DFT results

trigonal Ga3RuNi2 (P-3m1) by DFT-LDA (remark: doubtful: it includes the strain energy of another functional's geometry) => RuGa–NiGa mixing energy (Pm-3m endmembers as reference) 19.19 meV/atom